Calculated properties

[N12] TiNi12 [I4/mmm, no. 139]: density of electronic states g(E) within roughly 0.4 eV on either side of the Fermi level = 1.669 states/eV per atom, spin polarisation in the vicinity of the Fermi level = -31.32 %, largest single-site spin moment (m_max) = 0.396 μB
[PBEsol] Au2Al [Pnma], (001) surface, 8.9 Å film: E_surf = 1.31 J/m^2
[r2SCAN] ScTiVIr2 [I-4m2, no. 119]: mean atomic volume = 17.8 A^3/atom
[PBEsol0] CsH2SI [P2_1/m, no. 11], Te replacing I, 1 out of 6: calculated largest Eg near the Fermi energy = 2.282 eV, calculated occupied-unoccupied gap = 1.899 eV, net magnetic moment of the simulation cell (spin only) = 1 μB, largest single-site spin moment (m_max) = 0.571 μB